Computed values

| crystal | case | theory | calculated smallest direct gap [eV] | measured |
|---|---|---|---|---|
| zinc-blende AlSb | +3% uniaxial strain along [001] | GW (G₀W₀@PBE) | 2.160 | unstrained AlSb (F-43m): smallest direct gap = 2.22 eV (300 K, optical) |